Simulation summary

## TlZn₄Sb₃O₁₂ (space group #146)
DFT (r2SCAN) results
average QTAIM charge of Tl: 0.81 e
average QTAIM charge of Zn: 1.36 e
average QTAIM charge of Sb: 3.04 e
average QTAIM charge of O: -1.28 e

## La₂GaSi₂ (space group #12)
DFT (r2SCAN) results
average QTAIM charge of La: 1.37 e
average QTAIM charge of Ga: -0.55 e
average QTAIM charge of Si: -1.10 e

## Sr₃Au₂Al₃ (space group #63)
DFT (r2SCAN) results
average QTAIM charge of Sr: 1.32 e
average QTAIM charge of Au: -2.65 e
average QTAIM charge of Al: 0.45 e

## BiMoO₄F (space group #12)
DFT (r2SCAN) results
average QTAIM charge of Bi: 2.21 e
average QTAIM charge of Mo: 2.75 e
average QTAIM charge of O: -1.05 e
average QTAIM charge of F: -0.75 e

## CrSnSbO₆ (space group #102)
r²SCAN+U results
average QTAIM charge of Cr: 1.94 e
average QTAIM charge of Sn: 2.63 e
average QTAIM charge of Sb: 3.10 e
average QTAIM charge of O: -1.28 e

## Ca₂RhIr₃Si₄ (space group #115)
DFT (r2SCAN) results
average QTAIM charge of Ca: 1.43 e
average QTAIM charge of Rh: -0.91 e
average QTAIM charge of Ir: -2.05 e
average QTAIM charge of Si: 1.05 e

## Fr₄NpF₁₀ (space group #87)
r²SCAN+U results
average QTAIM charge of Fr: 0.94 e
average QTAIM charge of Np: 3.20 e
average QTAIM charge of F: -0.70 e

## La₄SbSe₃ (space group #65)
r²SCAN+rVV10 results
average QTAIM charge of La: 1.56 e
average QTAIM charge of Sb: -1.70 e
average QTAIM charge of Se: -1.51 e

## Zr₄CuZn (space group #124)
DFT (r2SCAN) results
average QTAIM charge of Zr: 0.65 e
average QTAIM charge of Cu: -1.30 e
average QTAIM charge of Zn: -1.20 e

## YNi4P2 (space group P42/mnm)
DFT (r2SCAN) results
average QTAIM charge of Y: 1.73 e
average QTAIM charge of Ni: -0.01 e
average QTAIM charge of P: -0.84 e

## BaPt₂In₅ (space group #71)
DFT (r2SCAN) results
average QTAIM charge of Ba: 1.30 e
average QTAIM charge of Pt: -1.38 e
average QTAIM charge of In: 0.29 e

## CrPdPt₄ (space group #47)
DFT (r2SCAN) results
average QTAIM charge of Cr: 1.10 e
average QTAIM charge of Pd: 0.13 e
average QTAIM charge of Pt: -0.31 e